DFT results

With r2SCAN+rVV10 with HSE06 band edges, we obtain for Immm CsO(010) on P63/mmc BaAgP(11-20) a valence band offset E_v(film) − E_v(substrate) of -1.33 eV and a conduction band offset E_c(film) − E_c(substrate) of 1.16 eV.